Cs1 Na1 O1 (#166) was studied in r2SCAN+rVV10, where its compression modulus equals 21 GPa.
Within r2SCAN+rVV10, a (110)-oriented Cs1 Ga4 Pt1 Sn2 surface (#123) is found to have an E_vac − E_F of 3.60 eV.
Al10 Ca1 Te20 Zn4 (#82) was studied in HSE06 hybrid DFT, where its formation energy from the elements equals -0.65 eV/atom.
K5 O3 Sn1 (#12) was studied in r2SCAN+rVV10, where its compression modulus equals 16 GPa.